First-principles data

When the inner-shell 1s electrons of O atoms in normal spinel magnesium aluminate is calculated with DFT-HSE06, the binding energy with respect to the top of the valence band is 526.84 eV.
We ran DFT-r2SCAN on MoBa$_{2}$O$_{5}$ in P1, no. 1 and found that its Kurtz–Perry effective second-harmonic generation coefficient d$_{KP}$ is 0.63 pm/V, its maximum SHG coefficient d for parallel pump and harmonic polarizations is 1.00 pm/V and its Miller δ is 0.050 pm/V.